DFT results

Formula & System & Theory & Remark & Calculated mean energy of the third-lowest minority-spin Mn d level in the gap (above the valence band edge) [eV] & Calculated bottom of the third-lowest minority-spin Mn d level in the gap (above the valence band edge) [eV] & Calculated top of the third-lowest minority-spin Mn d level in the gap (above the valence band edge) [eV] & Filling of the third-lowest minority-spin Mn d level in the gap [%] & Share on Mn of the third-lowest minority-spin Mn d level in the gap [%] \\
\hline
heavily manganese-doped 3C-SiC (F-43m, doping concentration 1.5×10²¹ cm⁻³, 3.12% C-site substitution) & periodic neutral dopants, r2SCAN lattice of the undoped material, dopant site symmetry m, SOC not included & DFT (r2SCAN) & not checked against measurements; another form is close in energy, and other methods may prefer it; the valence band edge is ill-defined & 1.47 & 1.36 & 1.59 & 100 & 66 \\